Simulation summary

[r²SCAN] Sn₂SiGeO₈ (Pm, No. 6) (remark: doubtful: it includes the strain energy of another functional's geometry): ΔE_mix vs. Pmn21 SnSiO₄ and Pmn21 SnGeO₄ = 3.096 meV atom⁻¹